Simulation summary

## CuLaBaSe₃ (space group Cmcm)
r²SCAN+D3(BJ) results
mean electron effective mass: 0.63 electron masses

## Hg₂GeTe₄ (space group I-4)
r2SCAN results
mean electron effective mass: 0.06 electron masses

## BeMg₂Se₃ (space group Cc)
r2SCAN results
mean electron effective mass: 0.39 electron masses

## AuNa₄IBrCl (space group P2/m)
PBEsol results
mean electron effective mass: 0.32 electron masses

## HfTi2Fe2OsAl6 (space group Cm)
HISS results
remark: doubtful
mean electron effective mass: 0.46 electron masses

## YLuLi₂Se₄ (space group P2/m)
r2SCAN results
remark: doubtful
mean electron effective mass: 0.44 electron masses

## Cd₃MgSTe₃ (space group R3m)
PBEsol results
mean electron effective mass: 0.10 electron masses

## HfLi₂K₂Se₄ (space group C2/m)
HSE12 results
remark: doubtful
mean electron effective mass: 0.47 electron masses

## Ga2SeI4 (space group I4/mmm)
LDA results
mean electron effective mass: 0.28 electron masses

## SnGe₂O₆ (space group P-31m)
LDA (VWN) results
mean electron effective mass: 0.20 electron masses

## ordered SrI₀.₅Br₁.₅ (space group P-4m2)
PBEsol results
mean electron effective mass: 0.29 electron masses

## Sr3Cu2Mg2P4 (space group P-3m1)
PBEsol results
remark: doubtful: the gap is so narrow that the bands may be inverted
mean electron effective mass: 0.59 electron masses

## Cd₂Be₂STe₃ (space group Pmm2)
MS-PBEl results
mean electron effective mass: 0.18 electron masses

## CdLaMg₂P₃ (space group P6₃/mmc)
HSE06 results
mean electron effective mass: 0.48 electron masses

## Bi₂CaSrO₆ (space group R3)
N12 results
mean electron effective mass: 2.23 electron masses

## InRb₂KF₄ (space group Pm)
TASK results
mean electron effective mass: 1.39 electron masses

## HfSr₂Se₄ (space group Pbam)
r²SCAN+D3(BJ) results
mean electron effective mass: 0.54 electron masses

## Pb₂BO₃Br (space group P321)
r2SCAN results
mean electron effective mass: 0.83 electron masses

## LiHgBr3 (space group C2/m)
rVV10 results
mean electron effective mass: 0.33 electron masses

## BeZn3SeTe3 (space group Cm)
vdW-DF3-opt1 results
mean electron effective mass: 0.14 electron masses

## AsSe₄SF (space group P1)
rVV10 results
mean electron effective mass: 0.68 electron masses

## Mg₂Cd₂S₃Se (space group Amm2)
LDA results
mean electron effective mass: 0.16 electron masses

## InZnMoF₆ (space group P312)
r2SCAN results
remark: doubtful
mean electron effective mass: 0.95 electron masses

## LuHAt₂ (space group P6₃/mmc)
r²SCAN+D3(BJ) results
mean electron effective mass: 0.53 electron masses

## AlScYN₃ (space group P3m1)
r2SCAN results
mean electron effective mass: 0.31 electron masses

## InGa6P7 (space group R3m)
PBEsol results
remark: doubtful
mean electron effective mass: 0.19 electron masses

## InCdTlI₅Br (space group P1)
r2SCAN results
mean electron effective mass: 0.79 electron masses

## ZnSc₂GeO₆ (space group R3)
r2SCAN results
mean electron effective mass: 0.51 electron masses

## InAl2SbAs2 (space group P3m1)
LDA results
mean electron effective mass: 0.05 electron masses

## Al₂Bi₂SrO₇ (space group R32)
MS-PBEl results
mean electron effective mass: 0.92 electron masses

## BiK₂LiCl₆ (space group R3)
r2SCAN results
remark: doubtful
mean electron effective mass: 1.47 electron masses

## W₂BiAuO₈ (space group P-1)
HSEsol results
mean electron effective mass: 1.07 electron masses